First-principles data

Formula, Space group, Functional, Result
Bi1 Li1 Mg1, P6₃mc, r²SCAN+rVV10, V/N 25.5 A^3/atom
B1 Se1 Ti1 Y1, P6₃mc, PBE, mass density 5.26 g/cm3; energy above the lowest-energy combination of other phases 462 meV per atom; cohesive energy 5.43 eV/atom; density of states at the Fermi energy 0.31 per eV per atom